Computed values

Crystal, Case, Theory, Kinetic energy of the primary knock-on atom at 62.29 fs [eV], Kinetic energy of the primary knock-on atom at 92.08 fs [eV], Kinetic energy of the primary knock-on atom at 135.87 fs [eV], Kinetic energy of the primary knock-on atom at 203.37 fs [eV], Kinetic energy of the primary knock-on atom at 300.87 fs [eV], Kinetic energy of the primary knock-on atom at 450.87 fs [eV]
GaInAs2, "primary As recoil, CuAu-type ordered zincblende, Ga_2In_2 first-neighbour shell, 144 atoms, T = 0 K, direction [0.53 -1 -0.79] at 57° to the closest bond, passing 1.5 Å from the In atom 4.7 Å ahead, one MD run with a 11.9 eV recoil", r2SCAN molecular dynamics, 3.88, 1.82, 0.68, 0.62, 0.02, 0.23